Sr2GaGeN (space group P21/m) by r2SCAN → Ge a-axis RMS displacement at 298 K 0.091 angstrom, rms displacement u_rms of Ge along [010] at T = 298 K 0.083 angstrom, √⟨u_c²⟩ of Ge at 298 K 0.115 angstrom, N a-axis RMS displacement at 298 K 0.086 angstrom, rms displacement u_rms of N along [010] at T = 298 K 0.102 angstrom, √⟨u_c²⟩ of N at 298 K 0.109 angstrom
InSbO4 (space group Cmmm), calculated at 600 K by r2SCAN → cutoff frequency for 50% of the phonon heat transport in 100 nm grains 121 1/cm, cutoff frequency for 90% of the phonon heat transport in 100 nm grains 284 1/cm
C12H22N2O2S2 (space group P-1) by r2SCAN+rVV10 → average self-force constant of C 791 N/m, average self-force constant of H 226 N/m, average self-force constant of O 440 N/m, average self-force constant of N 733 N/m, average self-force constant of S 283 N/m
Cs2PdI6 (space group I4/mmm) by r2SCAN+rVV10 (remark: has imaginary modes; without LO-TO splitting) → highest-frequency Γ mode without LO–TO splitting 207 1/cm